formula; symmetry; theory; result
Zn6Se3TeS2; #3; DFT-PBEsol; average electron effective mass 0.09 m_e
Cu2GaAlO4; #164; GW (G0W0@PBEsol); calculated smallest direct gap 3.545 eV